Simulation summary

| formula | symmetry | system | method | result |
|---|---|---|---|---|
| AlB2-type scandium diboride | - | Na-for-Sc substitution, 1/8 substitution | LAK | average DOS within approximately ±0.4 eV of the Fermi level 0.213 states/eV per atom |
| Mn2Ga2Si | P-3m1 | - | HSE | computed Eg 0.00 eV |